We ran r2SCAN+rVV10 on ordered GaSb$_{0.5}$As$_{0.5}$ in Pna2$_{1}$, no. 33 and found that its density is 5.52 g/cm³, its energy above competing phases is 26 meV/atom and its cohesive energy is 3.28 eV/atom.
When ZnGaF$_{5}$ in P$\bar{1}$, no. 2 is calculated with r²SCAN, the bulk modulus is 72 GPa.
When the (201) surface of SbAsTe$_{3}$ in C2/m, no. 12 is calculated with r2SCAN+rVV10, the surface energy is 0.24 J/m².
We ran HSE06+D3 on K2O in P-3m1 and found that its highest vibration at Γ, without the longitudinal shift, in HSE06 is 270 cm⁻¹, its share of the strongest infrared line in the strength of all, in HSE06 is 75 %, its strength of the strongest infrared line in HSE06 is 712 km/mol per formula unit, its strength per volume of all the infrared lines in HSE06 is 14.75 km/mol per Å³ and its frequency of the strongest infrared line in HSE06 is 270 cm⁻¹.
We ran DD-RSH-CAM with spin-orbit coupling on Sr2MgH4F2 in I4/mmm and found that its calculated band gap is 2.40 eV.
When Sr$_{3}$Au$_{2}$Al$_{2}$O$_{5}$ in I2$_{1}$3, no. 199 (temperature: 300) is calculated with r²SCAN, the lattice thermal conductivity along c at 300 K by the Boltzmann equation in r2SCAN is 0.79 W/(m K).
When the (102) surface of Na2ZnSn4Ge in I-42d is calculated with r²SCAN (remark: may be polar), the surface energy is 0.60 J/m².
We ran r²SCAN on MoRu$_{3}$Os$_{4}$ in P$\bar{6}$m2, no. 187 and found that its density is 17.21 g/cm³, its energy above competing phases is -3 meV/atom, its cohesive energy is 7.17 eV/atom and its states at Fermi level is 0.67 per eV per atom.